First-principles data

| crystal | symmetry | method | formation energy [eV/atom] |
|---|---|---|---|
| rhombohedral hafnium nitride Hf3N | R-3c, No. 167 | r2SCAN+rVV10 | -1.07 |
| rhombohedral Co2Pd3 intermetallic | R-3m, No. 166 | r²SCAN | 0.05 |